DFT results

| Compound | Space group | System | Method | Remark | Result | lab value |
|---|---|---|---|---|---|---|
| bond scission of adsorbed Ta(CH₃)Cl₂ that gives TaCl₂* and CH₃* on the Al-terminated (110) surface of Al₃Ta | - | - | harmonic transition-state theory on RPBE//rev-vdW-DF2 | - | log10(k_1/s⁻¹), forward step, T = 200 °C 8.6; log10(k_1/s⁻¹), forward step, T = 300 °C 9.5; log10(k_1/s⁻¹), forward step, T = 400 °C 10.1; log10 of the backward rate constant in site⁻¹ s⁻¹ at 300 °C and unit coverages 6.8 | - |
| gaseous SbH2(NEtMe)⁺ | - | doublet, cation of: (ethylmethylamido)dihydridoantimony | ωB97X-D3(BJ) | the ion is at best metastable | distance between the central Sb atom and a coordinating H atom 1.697 angstrom; internuclear separation R(Sb–N) 2.122 angstrom; H–Sb–H angle 93 degrees; smallest angle between Sb–H and Sb–N bonds at the same Sb atom 89 degrees; maximum H-Sb-N angle 91 degrees | - |
| LuTe₃ | Cmcm | r2SCAN-optimized geometry with lattice parameters a < c < b | DFT (PBEsol) | without dispersion, so weakly bound layers or chains may lie too far apart | v_F (Fermi-surface average) 14.2 ×10⁵ m/s | - |
| C at the Σ13 (431)[-111] symmetric tilt grain boundary in bcc Mo | - | one solute atom per 1.01 nm² | DFT (PBEsol) | the same calculation in r2SCAN missed its lab check | E_seg,min (from a bulk Mo interstitial site, negative if bound) -1.77 eV | - |
| β-Ga₂O₃ | - | Cᵢ center, under the most favourable growth conditions for the dopant, Δμ_C = 0 eV relative to the elemental phase | r2SCAN with HSE06 band edges | a lower state may be missing; not checked against measurements | formation energy (charge +2, Fermi level at VBM) -1.24 eV; formation energy (charge +1, Fermi level at VBM) 2.38 eV; formation energy (charge 0, Fermi level at VBM) 5.24 eV | - |
| LuSi | Cmcm | cell edges c, a, b in order of increasing length | DFT (PBEsol) | - | length of lattice vector a 4.096 angstrom; cell parameter along the b axis 10.157 angstrom; lattice parameter c 3.721 angstrom | a = 4.15, c = 3.75 Å (on the paper's own axes) |
| hydroxylated α-quartz SiO₂(0001) (9.7 geminal silanols/nm²) | - | etch step (*O)2SiF2 + PF3(g) → (*O)SiF3 + *OPF2 (PF3 breaking the Si-O back bond), periodic slab with a lateral area of 1.44 nm² | HSE06-D3(BJ)//r2SCAN+rVV10 | - | computed E_gap (thin slab, incl. surface states, before reaction) 7.41 eV; E_HOMO − E_vac of the slab before reaction -9.11 eV; E_LUMO (slab, before reaction, vs. vacuum) -1.70 eV; computed transition-state bandgap of the thin slab with surface states 4.66 eV; computed electronic band gap of the product-adsorbed thin slab, with surface states included 6.84 eV | - |
| gaseous P(SH)2 | - | name: bis(sulfanyl)phosphorus | binary-encounter-Bethe (BEB) theory on Hartree-Fock orbitals with an ωB97M-V threshold | not checked against measurements | total electron-impact ionization cross section Q_ion(50 eV) 11.5 Å²; total electron-impact ionization cross section Q_ion(70 eV) 11.5 Å²; total electron-impact ionization cross section Q_ion(100 eV) 10.7 Å²; total electron-impact ionization cross section Q_ion(200 eV) 7.90 Å²; total electron-impact ionization cross section Q_ion(500 eV) 4.38 Å²; total electron-impact ionization cross section Q_ion(1000 eV) 2.59 Å² | - |
| amorphous SiCN:H dielectric whose H atomic fraction is 39% (represented by Si₃₆N₂₂C₂₈H₅₄) | - | reaction Si-CH3 + H2S → Si-SH + CH4 of one molecule with one Si-CH3 bond, for one typical 1.87 Å bond joining the target Si (neighbors: 1 H, 3 C) to the leaving C (neighbors: 3 H, 1 Si, angles to this bond 105°, 113° and 114°) | transition-state theory on r2SCAN+rVV10 | not checked against measurements; the glass is a bond-switching model; the highest of 2 saddles; no tunnelling or back reaction | lg A at 25 °C (prefactor A in s⁻¹, incl. ZPVE contribution) 13.7; common logarithm of the rate constant in s⁻¹ at T = 400 °C, given a molecule neighboring the bond -3.4; reaction rate per bond at 400 °C in equilibrium with a gas reservoir at 1 bar (log10 of the value in s⁻¹) -9.3; lg A at 400 °C (prefactor A in s⁻¹, incl. ZPVE contribution) 13.7; common logarithm of the rate constant in s⁻¹ at T = 900 °C, given a molecule neighboring the bond 3.9; reaction rate per bond at 900 °C in equilibrium with a gas reservoir at 1 bar (log10 of the value in s⁻¹) -2.5 | - |
| monoclinic ZrO₂ | P2₁/c | As_O center, charge +1, on the O site with 3 Zr at 2.05 to 2.16 Å, atom: Zr with 6 O at 2.09 to 2.25 Å and 1 As at 2.54 Å, 2.4 Å from the defect | r2SCAN ΔSCF | such values missed their lab check, which had only other elements | initial-state component of the zirconium 3d XPS chemical shift, referenced to the defect-free host -0.24 eV | - |
| gas-phase reaction SeH → Se + H | - | - | r2SCAN-D4//PBE0-D3(BJ) | - | bond dissociation energy at 298 K (as an enthalpy) 317.5 kJ mol⁻¹ | - |
| amorphous In-Ga-Zn oxide (In:Ga:Zn = 3:1:2) | - | O atom (bonded to 2 In and 1 Ga at 1.85 to 2.08 Å), defect-free, quenched sample 5 | r2SCAN meta-GGA | such values missed their lab check; a learned potential made the glass | electric quadrupole coupling constant C_Q of the O-17 nucleus 4.82 MHz; asymmetry parameter of the nuclear quadrupole interaction 0.50 | - |
| Σ99 (557)[1-10] symmetric tilt grain boundary in fcc Au | - | - | LAK + Landauer transport | the same calculation in r2SCAN missed its lab check; a lower structure may exist; may depend on the cell's size; the boundary changed form in its last relaxation | RA product 0.183 fΩ m²; average probability of electron reflection 13.5 %; area-normalized Landauer conductance 0.7365 ×10¹⁵ S/m² | - |
| the reaction CH3CHCHC* → CH2CHCHC* + H* on Si-terminated tetragonal WSi2(112) | - | - | optB88-vdW//rev-vdW-DF2 | not checked against measurements; the surface itself rearranges | ΔE_rxn (species adsorbed separately) -0.23 eV | - |
| interstitial O at the coincidence interface of Pnma NiSi(010) with Ta-terminated WC-type TaN(0001) | - | 1.42 nm² of interface per solute atom, surface cell ratio 5:19, relative rotation 7.4°, residual TaN strain 3.5% / -3% | DFT (PBEsol) | the same calculation in r2SCAN missed its lab check; an idealized interface, with no sites tried inside the TaN; the conductor would break within itself first | Rice-Wang embrittlement energy per solute atom, signed negative for embrittlers and positive for cohesion enhancers, solute ending up on the NiSi fracture surface -0.78 eV | - |
| bare (0001) face of ruthenium | - | reaction MoO2Cl2 → MoO2Cl* + Cl* at a full inhibitor layer of trimethoxy(propyl)silane (bound by Si(nPr)(OMe)3 → SiC6H15O3* + ½ H2; 1.9 per nm²), less one molecule per cell,, 1.57 nm² periodic slab, gas held at 10 Pa | transition-state theory on rev-vdW-DF2//r2SCAN+rVV10 | not checked against measurements; an upper limit; with estimated vibrations | lg of the reactive collision probability at the surface at 400 °C 0.0 | - |
| baddeleyite-type HfO₂ | - | Fᵢ center, spin-polarized, total moment 1 μB at charge state 0 and 0 μB at charge state -1, not the lowest-energy structure but a metastable one at charge state -1 | DD-r2SCAN | such values missed their lab check | luminescence band width at 0 K for capture of an electron by the defect with charge 0 0.63 eV | - |
| bare RuAl(110) surface | - | C atom (bonded to 3 H and C) of intact adsorbed BuSH, at a coverage of 1.00/nm² | r2SCAN+rVV10 | at best metastable, as a reacted form is lower | minimum bond distance r_min(C–H) 1.09 angstrom; longest C–H bond length 1.12 angstrom; d(C–C) 1.53 angstrom; height above the topmost non-hydrogen atom of the adsorbate-free surface 3.2 angstrom | - |
| gas-phase DI process [AlBr₃]2 + e⁻ → AlBr₃ + AlBr₃⁺ + 2 e⁻ | - | - | r2SCAN-D4//ωB97X-D3(BJ) | not checked against measurements | thermochemical threshold at 0 K 11.44 eV | - |
| CO₂(ads) → CO(ads) + O(ads) on Si-terminated IrSi(011) (axes b < a < c) | - | - | RPBE//rev-vdW-DF2 | - | E_TS − E_IS, with the adsorbed reactant as initial state 0.58 eV; saddle-point energy with respect to the gaseous reactant 0.28 eV | - |
| Hf(OtBu)4 adsorbed on bare W(110) | - | 0.67 intact molecules per nm² | r2SCAN+rVV10 | - | energy cost of deforming the surface to its adsorbed geometry 0.69 eV; adsorbate distortion energy 4.38 eV; E_int between the deformed adsorbate and surface -8.39 eV; E_ads,nl (nonlocal dispersion part of the adsorption energy) -1.98 eV | - |
| first transition state of Ge-O bond breaking in the aqueous etching of GeO₂ by HF (modeled with the Ge(OGeH₃)(OH)₂-OGeH₃ cluster) | - | 3 further explicit waters, etchant at 1 mol/L, associative path; at this point: Ge-F forms and 2 H transfers | ωB97M-V/SMD//B3LYP-D4 | - | Wiberg bond order between the central Ge and the leaving O 0.74; intrinsic atomic orbital (IAO) charge on the Ge center 1.73 e; IAO partial charge of the leaving oxygen atom -0.91 e; Wiberg bond index of the forming Ge–F bond 0.18 | - |
| the reaction RhO(CH2CHCHCH2)* → RhO* + CH2CHCHCH2* on Rh(211) | - | - | harmonic transition-state theory on optB88-vdW//rev-vdW-DF2 | the same calculation in rev-vdW-DF2 missed its lab check on barriers | log10(k_1/s⁻¹), forward step, T = 200 °C 9.7; log10(k_1/s⁻¹), forward step, T = 300 °C 10.4; log10(k_1/s⁻¹), forward step, T = 400 °C 10.8; log10 of the backward rate constant in site⁻¹ s⁻¹ at 300 °C and unit coverages 5.8 | - |
| B-Nb₂O₅ | C2/c | Asᵢ center | HSE06 hybrid DFT | a lower state may be missing; the host's gap is unsure; this method missed its lab check | (3+/2+) defect level above the top of the valence band 3.61 eV; (3+/2+) defect level below the bottom of the conduction band 0.56 eV; (2+/−) defect level above the top of the valence band 3.62 eV; (2+/−) defect level below the bottom of the conduction band 0.55 eV | - |